Simulation summary

Task: estimate the r²SCAN result for tetragonal Ba2 O6 Ta1 Tl1 (I4/m, no. 87).
Answer: atomic volume 14.9 Å³ per atom

Q: What does r²SCAN give for tetragonal B2 Hf2 W1 (P4/mbm, no. 127)?
A: The net magnetic moment μ is 0.00 μ_B/atom.